First-principles data

r²SCAN+DMFT at 600 K with a fixed double counting gives Ru₃Co₅ (#65) a resistivity change with the assumed scattering rate scaled by 0.1 of 62 %.
PBEsol+DMFT at 600 K gives Ru₂Mn₂Cu₃CaO₁₂ (#12) a resistivity change with the assumed scattering rate scaled by 0.1 of 18 %, a paramagnetic-state electron thermal conductivity at 600 K from dynamical mean-field theory of 3.2 W/(m·K) and a paramagnetic-state power factor at 600 K from dynamical mean-field theory of 0.2 μW/(cm K²).
r²SCAN+DMFT at 1500 K with a fixed double counting predicts that GaVMn₂ (#225) (double counting: fixed, bands: r2scan, kelvin: 1500) has a resistivity change with the assumed scattering rate scaled by 0.1 of 6 % and a paramagnetic-state electron thermal conductivity at 1500 K from dynamical mean-field theory of 16.1 W/(m·K).
r²SCAN+DMFT at 600 K with a fixed double counting gives Co₂Mg₃Nd₄ (#10) a resistivity change with the assumed scattering rate scaled by 0.1 of 81 %.
r²SCAN+DMFT at 600 K gives IrRu₃O₈ (#71) a resistivity change with the assumed scattering rate scaled by 0.1 of 77 %.
r²SCAN+DMFT at 600 K with J = 0.3 eV and a fixed double counting gives MnSb₃ (#204) (j: 0.3, double counting: fixed, bands: r2scan, kelvin: 600) a resistivity change with the assumed scattering rate scaled by 0.1 of 9 %, a paramagnetic-state power factor at 600 K from dynamical mean-field theory of 0.1 μW/(cm K²) and a paramagnetic-state electron thermal conductivity at 600 K from dynamical mean-field theory of 2.8 W/(m·K).
r²SCAN+DMFT at 600 K with a fixed double counting predicts that Cr23C6-type Al₃Co₂₀B₆ has a resistivity change with the assumed scattering rate scaled by 0.1 of 36 % and a paramagnetic-state electron thermal conductivity at 600 K from dynamical mean-field theory of 14.6 W/(m·K).
r²SCAN+DMFT at 600 K with J = 0.6 eV and a fixed double counting gives Ga₅Mn₂Ti (#139) (j: 0.6, double counting: fixed, bands: r2scan, kelvin: 600) a resistivity change with the assumed scattering rate scaled by 0.1 of 6 %, a paramagnetic-state power factor at 600 K from dynamical mean-field theory of 0.1 μW/(cm K²) and a paramagnetic-state electron thermal conductivity at 600 K from dynamical mean-field theory of 8.5 W/(m·K).